Calculated properties

Compound & Case & Functional & Remark & Result \\
\hline
amorphous SiO2 with 4.1 OH per nm² & band of the Si-O stretch of OH bonded to Si (mixed with the bend of OH bonded to Si; motion of the slab's own bonds; the highest in wavenumber of 3 such; one mode per cell) at the reacting site after the step O-SiHCl2* + H2O → O-SiHCl(OH)* + HCl (earlier: SiHCl3 binds at O-H and loses Cl as HCl), 1.5 nm² cell & rev-vdW-DF2 & not checked against measurements; one small patch, and a learned potential made the glass; the product may have lower forms & per-cell infrared absorption intensity for light polarized normal to the surface 20 km/mol \\
SiH$_{3}$–OSiH$_{3}$ + HF$_{2}$⁻ reaction in water (Si–O cleavage, cluster model of HSQ) & 3 additional explicit water molecules, 1 M etchant, associative mechanism & ωB97M-V/SMD//B3LYP-D4 & this method missed its lab check & Gibbs energy change ΔG for forming the prereaction complex from the separated reactants at 25 °C 34.0 kJ mol⁻¹; Gibbs energy change at 25 °C on going from the separated reactants to transition state 1 (Si-F formation accompanied by 2 H transfers) 60.6 kJ mol⁻¹; free energy ΔG of the reaction intermediate referenced to infinitely separated reactants (adduct, 25 °C) 32.0 kJ mol⁻¹; relative Gibbs energy of TS2 at 25 °C (Si-O cleavage and 2 H transfers, separated reactants set to zero) 45.2 kJ mol⁻¹; Gibbs free energy change from the separated reactants to the product complex at 25 °C 4.4 kJ mol⁻¹ \\
amorphous phase of In-Ga-Zn-O with 4:1:1 cation stoichiometry & In atom (bonded to 5 O and 1 H; to 5 O without the defect; 1.91 Å from the defect) at interstitial H (charge -1; as H on metal; nearest metals In at 1.8 Å, In at 1.9 Å, Zn at 3.1 Å, In at 3.3 Å and Ga at 3.3 Å) & LAK on r²SCAN geometries & such values missed their lab check, which had only other elements; a learned potential made the glass; usually not the lowest form at this charge & ¹¹⁵In quadrupolar coupling constant C_Q 170 MHz \\
CH$_{3}$C(CH$_{2}$)NC(CH$_{3}$)NCCH$_{2}$ on Ni-terminated δ-Ni$_{2}$Si(100), indexed with b < a < c & - & optB88-vdW//rev-vdW-DF2 & the same calculation in rev-vdW-DF2 missed its lab check & energy of adsorption (negative = exothermic) -3.43 eV; formation energy relative to CH$_{4}$(g), NH$_{3}$(g) and H$_{2}$(g) 6.87 eV \\